Calculations on rhombohedral NiTiF6 in R-3, rhombohedral with r2SCAN+U yield a shear elastic modulus of 34 GPa and a Young's modulus of 68 GPa.

Calculations on Cd3Te2Se in Cc with r2SCAN+rVV10 yield a shear elastic modulus of 14 GPa and a Young's modulus of 38 GPa.